Crystal; Space group; Case; Theory; Remark; Substitution energy [eV]
SrNi4O8; R-3m; Al substituting for O (site 2 of 2), 1 in 16; r²SCAN; -; -2.75
Bi12SnO20; I23, no. 197; Se_O center (3-fold site), 1/20 substitution; LDA; doubtful: it includes the strain energy of another functional's geometry; 2.58
MgZn5S3Se3; Cm, no. 8; Au_Zn center (site 4 of 5), 1/15 substitution; SevenNet-l3i5 (machine-learned potential); -; 2.00
orthorhombic perovskite LaMnO3; -; Cd_Mn center, 1/8 substitution; PBEsol; -; 1.73